DFT (PBEsol) gives Cr_{Sn} in SnRuBa2O6 in #123 (1 of 4 replaced) a lattice constant a of 4.001 angstrom, a c-axis length of 8.099 angstrom, a ⟨d⟩ from the doped site to its 6 NNs of 1.953 angstrom and a volumetric strain based on volume per atom of -2.152 %. DFT (PBE) gives Au2K3Rb3O2 in #115 a lattice constant a of 5.480 angstrom and a c-axis length of 10.93 angstrom. DFT (PBEsol) predicts that Mo_{Nb} (site 1 of 2) in Nb2YLaO8 in #5 (1 of 4 replaced) has a lattice constant a of 7.055 angstrom, a b-axis lattice constant of 11.17 angstrom, a c-axis length of 5.086 angstrom, a ⟨d⟩ from the doped site to its 4 NNs of 1.876 angstrom and a volumetric strain based on volume per atom of -0.301 %. DFT (PBE) gives Sb_{Sn} in SnGaPt6 in #123 (1 of 4 replaced) a lattice constant a of 4.007 angstrom, a c-axis length of 8.008 angstrom, a ⟨d⟩ from the doped site to its 12 NNs of 2.870 angstrom and a volumetric strain based on volume per atom of 0.337 %. DFT (PBEsol) gives NbTaCN in #160 a lattice constant a of 3.127 angstrom and a c-axis length of 15.36 angstrom. DFT (PBE) predicts that Fe_{Co} (site 2 of 8) in Ni3Co8Ir3 in #156 (dopant: Fe, 4.17%) has a lattice constant a of 2.605 angstrom, a c-axis length of 28.59 angstrom, a ⟨d⟩ from the doped site to its 12 NNs of 2.543 angstrom and a volumetric strain based on volume per atom of 0.062 %. DFT (PBEsol) gives LaSi2NbO8 in #119 a lattice constant a of 6.880 angstrom and a c-axis length of 5.979 angstrom. DFT (PBE) gives CrBiO3 in #155 a lattice constant a of 5.654 angstrom and a c-axis length of 14.30 angstrom.